First-principles data

We ran HSE06 on β-Rb₂CO₃ and found that its calculated band gap is 5.03 eV.
When monoclinic iridium silicide (Ir₃Si₅) (P2₁/c, no. 14) is calculated with r²SCAN, the calculated band gap is 1.09 eV. Experiment gives Ir3Si5 (P21/c) a band gap of 1.2 eV (monoclinic, 300 K).
When monoclinic BaAs₂P (C2/m, no. 12) is calculated with DD-r2SCANH with spin-orbit coupling, the calculated band gap is 1.06 eV.
When monoclinic gallium sulfide (Ga₆S₇) (P2₁/m, no. 11) is calculated with r2SCAN+rVV10, the calculated band gap is 0.35 eV.